AuPdCaGe₂ (I4̄m2) by r²SCAN -> E_form -0.59 eV/atom
HfNaKCl₆ (P3̄1c) by r2SCAN+rVV10 -> E_form -2.24 eV/atom
AuMg₂N (R3̄m) by r²SCAN -> E_form -0.66 eV/atom
LuFe2O4 (P1) by r2SCAN+U -> E_form -2.42 eV/atom
Ti₂CaSb₂O (P4/mmm) by r²SCAN -> E_form -1.46 eV/atom
GaZn₂Hf₂ (C2/m) by r²SCAN -> E_form -0.35 eV/atom
Pd₄MgCa₂Sb₃ (P4̄m2) by r²SCAN -> E_form -0.81 eV/atom
CdYbFrTe₃ (Cmcm) by r2SCAN+rVV10 -> E_form -1.17 eV/atom